Computed values

Crystal & Case & Method & Remark & Arrhenius activation energy at 250 °C, relative to the adsorbed state [eV] & log10 of the first-order rate constant for reaction of the adsorbed species, in s⁻¹, at 250 °C & log₁₀ of the forward reaction rate per surface site (s⁻¹) at 250 °C, back reaction ignored \\
\hline
methylated amorphous SiO$_2$ as a model for SiOCH, with 2.8 Si–CH$_3$ nm⁻² and 1.4 OH nm⁻² & reaction O-H* + Ru(PhEt)(Et-chd) → O-Ru(PhEt)(Et-chd·H)* (Ru(PhEt)(Et-chd) = (1-ethyl-1,4-cyclohexadiene)(ethylbenzene)ruthenium) at a full inhibitor layer of (dimethylamino)trimethylsilane (bound by SiMe3(NMe2) + H* → SiC3H9* + C2H7N; 0.7 per nm²), 1.45 nm² cell, gas at 10 Pa & transition-state theory on rev-vdW-DF2//r2SCAN+rVV10 & not checked against measurements; a spectator ligand has slipped on or left its metal; crowded by its periodic images; one patch of a glass that a learned potential made; the slab may have a lower form; with estimated vibrations & 2.18 & -8.4 & -17.1 \\